compound & symmetry & system & functional & remark & result \\
\hline
Mn substituting for Ti at the coincidence interface of C54 TiSi$_{2}$(001) with Si-terminated 3C-SiC(111) & - & one solute in every 0.59 nm², 3:7 surface cells coincident, 10.7° twist, SiC lattice strained by 1.6% and 1%, axes ordered from a (shortest) to c (longest) & DFT-r2SCAN & this method missed its lab check; an idealized interface, with no sites tried inside the SiC; includes a transfer of charge that parted faces wouldn't have & Rice-Wang embrittlement energy per solute atom, signed negative for embrittlers and positive for cohesion enhancers, solute ending up on the SiC fracture surface 0.97 eV; ΔW$_{sep}$ (solute on the SiC fracture surface) 0.26 J m-2 \\
In-Ga-Zn oxide (amorphous, 1:1:2 metal atomic ratio) & - & O atom (neighbours Ga at 1.82 Å (which has 4 O), Zn at 1.93 Å (4 O), In at 2.17 Å (4 O); 3.04 Å from the defect) at an O vacancy holding one H (charge 0; as H on metal; the missing O was bonded to 1 In and 2 Zn; nearest metals Zn at 1.7 Å, Zn at 2.0 Å, In at 2.3 Å, Zn at 3.0 Å and Zn at 3.1 Å) & LAK on r2SCAN geometries & not checked against measurements; a learned potential made the glass; this form is never the stable one in HSE06 & A$_{iso}$(¹⁷O) -98.0 MHz; ¹⁷O hyperfine principal value (smallest in magnitude) -79.0 MHz; principal ¹⁷O hyperfine coupling constant of intermediate magnitude -79.0 MHz; principal ¹⁷O hyperfine coupling constant of largest magnitude -136 MHz \\
Ga–O bond cleavage in GaF$_{2}$(H$_{2}$O)-OGa(OH)$_{2}$(H$_{2}$O) (a cluster model of Ga$_{2}$O$_{3}$) by H$_{3}$PO$_{4}$ in aqueous solution & - & microsolvated by 3 extra waters, 1 mol/L etchant, metal binds the entering ligand first & ωB97M-V/SMD//B3LYP-D4 & this method missed its lab check; the change with temperature is unreliable; the metal has fewer neighbors than in many solids, so may react far more easily than its film; the metal may hold too few waters; ωB97M-V's barriers on metals are below measured ones; forms with a further bridge, which can be much lower, were left out & Gibbs energy of activation at 80 °C taken as the largest increase from the reactants or any preceding minimum 32.9 kJ mol⁻¹; log10 of the Eyring rate constant per bond (s⁻¹) at 80 °C and 1 M etchant 8.0; Gibbs energy of activation at 160 °C taken as the largest increase from the reactants or any preceding minimum 34.4 kJ mol⁻¹; log10 of the Eyring rate constant per bond (s⁻¹) at 160 °C and 1 M etchant 8.8 \\
WSe$_{2}$ in the monolayer limit & - & one impact of a neutral 5 eV H atom, at normal incidence, lateral offsets 0.51 Å from Se at the top and 1.48 Å from W 1.7 Å down from the top, surface at 0 K & r2SCAN molecular dynamics & not checked against measurements; the error in the total energy is over a tenth of the energy lost; one trajectory, not a mean & kinetic energy of the reflected hydrogen atom 4.82 eV; final-to-initial energy ratio of scattered H 96.5 % \\
dissociation of adsorbed CHCHCCHCH into adsorbed CHCHCCHC and H on Rh(100) & - & - & optB88-vdW//rev-vdW-DF2 & the same calculation in rev-vdW-DF2 missed its lab check & activation energy from the adsorbed reactant 1.07 eV \\
amorphous SiO2 with 4.1 OH per nm² & - & band of the bend of OH bonded to Si (mixed with the Si-O stretch of OH bonded to Si; motion of the slab's own bonds; one mode per cell) at the reacting site after the step O-H* + SiHCl3 → O-SiHCl2* + HCl, 1.5 nm² cell & rev-vdW-DF2 & such values missed their lab check in r2SCAN+rVV10; one small patch, and a learned potential made the glass; the product may have lower forms & harmonic wavenumber 882 cm-1 \\
reaction [Co(C$_{5}$H$_{7}$O$_{2}$)(H$_{2}$O)$_{4}$]²⁺ ⇌ [Co(C$_{5}$H$_{7}$O$_{2}$)(OH)(H$_{2}$O)$_{3}$]⁺ + H⁺ in aqueous solution & - & ligand, in any protonation state: acetylacetonate & PBE0-D3(BJ)/SMD//B3LYP-D4 with no outer waters and a literature proton hydration energy & the same calculation in ωB97M-V/SMD missed its lab check; the method's mean absolute error on like measurements is 4.1 log units & pK_a at 25 °C 1.3 \\
α-Al2O3 & R-3c & Y on Al's site next to a vacancy of Al, charge 0, spin 1/2, about C1 symmetry, nucleus: O with 3 Al at 1.77 to 1.83 Å, 2.7 Å from the atom with the most spin & PBEsol on HSE06 geometries & a lower, rearranged state exists & a$_{iso}$(¹⁷O) -2.23 MHz; anisotropic ¹⁷O hyperfine coupling constant b (A∥ = a + 2b) -5.00 MHz; ¹⁷O quadrupole coupling constant 3.24 MHz; Voronoi spin population of the atom 0.050 electrons \\
extra Mn atom in organosilicate glass (SiCOH) with one methyl group to each Si & - & ε$_{F}$ = E$_{g}$/2, referenced to the VBM & DD-PBE0 on r2SCAN geometries & not checked against measurements; the glass is a bond-switching model; a higher charge may be more stable; no lower charge was tried & equilibrium charge state 2 e \\
HfZrO4 & Pc & Ti on Hf's site next to Y on Hf's site, polar orthorhombic phase, Hf and Zr in alternate (001) planes, charge 0, spin 1/2, about C1 symmetry, nucleus: Y with 7 O at 2.14 to 2.55 Å, part of the defect, 4.67 Å from the atom with the most spin & r2SCAN on HSE06 geometries & hardly checked against measurements for such a metal; a lower, rearranged state exists; the isotropic part lacks core polarization & isotropic part of the ⁸⁹Y hyperfine tensor -1.36 MHz; Y-89 axial HFCC b (A∥ = a$_{iso}$ + 2b) -1.03 MHz \\
monoclinic HfO$_{2}$ & P2$_{1}$/c & complex of a Ba-on-Hf substitution and an interstitial F atom, charge 0, spin 1/2, about C1 symmetry, nucleus: F with 3 Hf at 2.17 to 2.66 Å, 2 O at 2.27 to 2.37 Å and 1 Ba at 2.40 Å, part of the defect, 3.02 Å from the atom with the most spin & PBEsol on HSE06 geometries & a lower, rearranged state exists; in a test radical the isotropic part was over 25% off the all-electron value & ¹⁹F isotropic hyperfine interaction A$_{iso}$ -2.22 MHz; anisotropic ¹⁹F hyperfine constant b (A∥ = a + 2b) 2.06 MHz \\
Mo(110), with half a layer of O in threefold hollows (2×1) & - & C atom (in C3H8N; bonded to 2 H, N and C) of reacted Hf(NEtMe)4 (split into C9H24HfN3 (on Mo and O) and C3H8N (on Mo)), coverage 0.55 per nm² & RPBE ΔSCF on r2SCAN+rVV10 geometries & its lab check passed, but had no case like this; other products may be lower & BE(C 1s) relative to the Fermi edge with single-line experimental calibration 285.17 eV \\
InGaZnO$_{4}$ in the amorphous phase & - & O atom (bonded to 3 In and 1 Zn; 3.35 Å from the defect) at an O vacancy (charge +2; the missing O was bonded to 2 In and 2 Ga; nearest metals In at 2.2 Å, Ga at 2.3 Å, Ga at 2.4 Å, In at 2.7 Å and Ga at 3.3 Å) & DFT-r2SCAN & such values missed their lab check; a learned potential made the glass & ¹⁷O quadrupole coupling C_Q (eQV_zz/h) -1.42 MHz; EFG asymmetry parameter η 0.26 \\
Ru & P6$_{3}$/mmc & ordered alloy formed by replacing 1 out of every 16 Ru atoms with Ta, Ru$_{15}$Ta (P$\bar{6}$m2), uncharged cell, stretched in the [0001] direction with all other strains free to relax & DFT-r2SCAN & run without spin, though a magnetic state lies lower at the highest stress & ΔV/V$_{0}$ at 1% tensile strain 0.5 %; ΔV/V$_{0}$ at 2.5% tensile strain 1.4 %; ΔV/V$_{0}$ at 5% tensile strain 2.9 %; ΔV/V$_{0}$ at 7.5% tensile strain 4.5 %; ΔV/V$_{0}$ at 8.8% tensile strain 5.3 %; ΔV/V$_{0}$ at 10% tensile strain 6.0 % \\
hexagonal La$_{2}$O$_{3}$ & P$\bar{3}$m1 & vanadium-on-La substitution, spin state with total moment 2 μB for defect charge 0 and 3 μB for defect charge -1 & DD-r2SCAN & - & transition level ε(−/0) measured from the VBM 4.67 eV; transition level ε(−/0) measured down from the CBM 1.36 eV \\
gaseous TaO(OH)(OtBu)2 & - & name: bis(tert-butoxo)(hydroxo)oxotantalum & G0W0@ωB97X-D3(BJ)//ωB97X-D3(BJ) & not checked against measurements & vertical ionization energy from occupied level 7 (counted from the HOMO, degenerate levels as one) 12.7 eV; vertical ionization energy from occupied level 8 (counted from the HOMO, degenerate levels as one) 12.9 eV; vertical ionization energy from occupied level 9 (counted from the HOMO, degenerate levels as one) 13.0 eV; vertical ionization energy from occupied level 10 (counted from the HOMO, degenerate levels as one) 13.2 eV; vertical ionization energy from occupied level 11 (counted from the HOMO, degenerate levels as one) 13.5 eV; vertical ionization energy from occupied level 12 (counted from the HOMO, degenerate levels as one) 14.2 eV \\
Al(N(CH3)2)2Cl adsorbed on Al/Cu-terminated η2-CuAl(001) (axes b < c < a) & - & - & detailed balance with unit sticking on RPBE//rev-vdW-DF2 & the same calculation in rev-vdW-DF2 missed its lab check on binding energies & log₁₀ of the desorption rate coefficient in s⁻¹ at 200 °C 4.0; log₁₀ of the desorption rate coefficient in s⁻¹ at 300 °C 6.8; log₁₀ of the desorption rate coefficient in s⁻¹ at 400 °C 8.7 \\
gas-phase electron-impact process Co(CO)(NO)·thf + e⁻ → Co(CO)(NO)⁺ + thf + 2 e⁻ & - & thf: tetrahydrofuran & r2SCAN-D4//ωB97X-D3(BJ) & not checked against measurements & thermochemical threshold at 0 K 9.01 eV \\
GaAlSb2 & P-4m2 & Ir on Al's site, an ordered alloy & DD-RSH-CAM & spin-orbit coupling matters here, and is left out; less sure for a partly filled d or f shell; a charge may not be stable & transition level ε(2−/−) measured from the VBM 1.05 eV; transition level ε(2−/−) measured down from the CBM 0.12 eV \\
Pt(111) surface under 3% biaxial tension & - & - & DFT-PBEsol & - & ε$_{d}$ (surface-layer Pt, E$_{F}$ = 0) -2.20 eV \\
InAlP$_{2}$ (P-4m2) containing 1.4×10²¹ Zn atoms/cm³ in place of 12.5% of the In atoms & - & neutral dopants arranged periodically in an ordered alloy, fixed undoped r2SCAN cell, without spin-orbit interaction & DFT-r2SCAN & not checked against measurements & ratio of free-hole concentration to dopant concentration 1 \\
B on Si's site with added H near the interface of pseudomorphic Si0.75Ge0.25 on Si(001) & - & in the silicon, 3.4 Å away from interface 1 & TASK & one site in one model; a metastable level in HSE06; the passivant doesn't stay bonded at the defect; the same calculation in HSE06 missed its lab check & -1/-2 CTL relative to the Si$_{0.75}$Ge$_{0.25}$ VBM 0.35 eV \\
ZnO & P6$_{3}$mc & wurtzite phase, under uniaxial tensile stress in the [10$\bar{1}$1] direction & DFT-r2SCAN & - & length of the most stretched Zn–O bond at 0% tensile strain 1.973 angstrom; length of the most stretched Zn–O bond at 1% tensile strain 1.975 angstrom; length of the most stretched Zn–O bond at 2.5% tensile strain 1.978 angstrom; length of the most stretched Zn–O bond at 5% tensile strain 1.986 angstrom; length of the most stretched Zn–O bond at 7.5% tensile strain 1.999 angstrom; length of the most stretched Zn–O bond at 10% tensile strain 2.015 angstrom \\
β-Si$_{3}$N$_{4}$(10$\bar{1}$0) with surface densities of 4.5 nm⁻² for NH$_{2}$ and 4.5 nm⁻² for NH & - & band of the Si-N stretch of NH2 bonded to Si (2 modes per cell) at the reacting site after the step N-H* + HfCl4 → N-HfCl3* + HCl, cell area 1.3 nm² & DFT-PBEsol & such values missed their lab check in r2SCAN+rVV10; the product may have lower forms & intensity-weighted centroid of the harmonic frequencies 786 cm-1 \\
clean Ge(111)-(2×2) adatom reconstruction & - & reaction BCl3(g) → BCl2* + Cl* (dissociative adsorption; BCl2 goes to the Ge rest atom and Cl to the Ge adatom) at an adatom and the nearest rest atom (bare Ge and bare Ge), 1.66 nm² surface cell & r2SCAN+rVV10 & - & zero-point vibrational energy (ZPVE) correction to the barrier height, measured from the adsorbed state -0.01 eV; ZPE(TS) − ZPE(separated reactants) 0.00 eV; zero-point energy correction to the adsorption energy before reaction 0.01 eV; ΔZPE of reaction (separated reactants → product) 0.02 eV \\
cubic diamond (C) & - & Al-vacancy complex, spin state with total moment 2 μB for defect charge -1 and 1 μB for defect charge -2 & HISS & - & configuration coordinate displacement ΔQ for the -1/-2 transition 0.64 amu^½ Å; largest shift in atomic position between the relaxed -1 and -2 charge states 0.10 angstrom \\
amorphous In-Ga-Zn oxide (In:Ga:Zn = 2:3:1) & - & O atom (bonded to 3 Ga; 3.05 Å from the defect) at an O vacancy holding two H (charge +2; as one H on metal and a hydroxyl; the missing O was bonded to 1 In, 2 Ga and 1 Zn; nearest metals Ga at 1.8 Å, Ga at 2.3 Å, In at 2.4 Å, Zn at 2.8 Å and Ga at 3.4 Å) & DFT-r2SCAN & such values missed their lab check; a learned potential made the glass & ¹⁷O quadrupole coupling C_Q (eQV_zz/h) 5.96 MHz; EFG asymmetry parameter η 0.25 \\
Ga-Zn-O in the amorphous phase (Ga:Zn at. ratio 1:1) & - & Ga atom (neighbours O at 1.81, 1.82 and 1.88 Å; H at 1.66 Å; nearest metal Zn at 2.93 Å; 1.66 Å from the defect) at an O vacancy holding two H (charge +2; as one H on metal and a hydroxyl; the missing O was bonded to 2 Ga and 1 Zn; nearest metals Zn at 1.7 Å, Ga at 1.8 Å, Ga at 3.0 Å, Ga at 3.1 Å and Ga at 3.6 Å) & DFT-r2SCAN & not checked against measurements; a learned potential made the glass; includes a lasting rearrangement of the glass; without the cell's charged background, about 0.2 eV higher per unit of positive charge; with the core hole its sign may differ & initial-state contribution to the Ga 1s binding energy shift from the average over Ga atoms in the defect-free film 0.63 eV; Ga 1s BE shift (initial state only, same atom, defective minus pristine) 0.57 eV \\
pristine rutile TiO$_{2}$(110) & - & top Ti atom (originally bonded to 5 O) carrying 3 acnac (the surface has 3 H on its O atoms; acnac = 4-iminopent-2-en-2-olate), 1.15 nm² surface cell & r2SCAN+rVV10 & a state may be metastable; crowded by its periodic images; sensitive to the slab's thickness & Ti Bader charge 2.34 e; total Bader charge on the ligands -1.57 e; outward movement of the Ti atom 3.40 angstrom; shortest bond length between the Ti atom and the surface 1.91 angstrom; number of bonds still linking the Ti atom to the surface 1 \\
O vacancy with added H and F near the interface of orthorhombic Hf0.5Zr0.5O2(100) on amorphous SiO2 & - & at a depth of 0.7 Å in orthorhombic Hf$_{0.5}$Zr$_{0.5}$O$_{2}$, measured from interface 1 & DFT-HSE06 & one site in one model; not checked against measurements & binding energy (positive if bound) relative to free H and F atoms, charge +1 before and after 7.18 eV; binding energy (positive if bound) relative to a free H atom and a free F atom (Fermi level at the CBM of orthorhombic Hf0.5Zr0.5O2) 9.63 eV \\
substitutional carbon (C_O) with additional hydrogen near the a-HfO$_{2}$/a-InGa$_{3}$Zn$_{2}$O$_{8}$ heterointerface & - & depth in a-InGa$_{3}$Zn$_{2}$O$_{8}$ = 6.8 Å, relative to interface 2 & DFT-HSE06 & one site in one model; includes a wider rearrangement of the stack; an unsure charge correction; its depth differs with its charge; not checked against measurements & hydrogen binding energy (positive when bound, relative to the free atom) for a charge-conserving reaction at q = +4 2.19 eV \\
interstitial N in the subsurface of ferromagnetic Co(0001) & - & N coverage 10.5 atoms/nm² (5 per cell), most weakly bound atom at its most stable subsurface site within 2.15 Å of the surface, the rest staying adsorbed & rev-vdW-DF2 & metastable, as a structure with another adatom moved lies lower & h_N above the clean-surface top atomic plane -0.82 angstrom; d$_{min}$(N–Co) 1.82 angstrom; minimum separation between this N and the remaining N adatoms 2.74 angstrom; N Bader charge -1.06 e; ΔM$_{slab}$ -10.8 μ_B \\